We ran r²SCAN + T-matrix on the point defect Hf(Si) in zinc-blende SiC (zero net charge) (remark: not checked against measurements) and found that its resonance frequency for phonon scattering is 3.6 THz.